DFT results

crystal & symmetry & theory & result \\
\hline
TiP4O12 & C2/c & DFT (r2SCAN) & distance between the nearest phosphorus and oxygen atoms 1.45 angstrom; distance between the nearest titanium and oxygen atoms 1.90 angstrom \\
Na4CrNp3N8 & C2/m & DFT (r2SCAN) & distance between the nearest neptunium and nitrogen atoms 2.03 angstrom; distance between the nearest chromium and nitrogen atoms 2.17 angstrom; distance between the nearest sodium and nitrogen atoms 2.55 angstrom \\